Calculated properties

* ScTaO4 in P-4m2, at 5 GPa: GGA-PBEsol ΔV/V0 -2.417 %
* LiC in P63/mmc: GGA-PBEsol ρ 1.436 g/cc, average nearest-neighbor distance ⟨dNN⟩ 1.960 Å, a 3.593 Å, unit-cell edge length c 3.920 Å, min. NN distance for Li 1.960 Å; vs experiment: LiC (orthorhombic, Immm): density = 1.31 g/cm³ (X-ray)
* orthorhombic titanium vanadium tungsten nitride TiVW2N2 in C222, orthorhombic: r²SCAN density of states within about 0.4 eV of the Fermi energy 0.406 states/eV per atom, energy per atom referenced to the Imm2 atomic arrangement -3.286 meV/atom
* CsSnClI2 in P4/mmm, at 2 GPa: GGA-PBE average volume per atom 41 Å³ per atom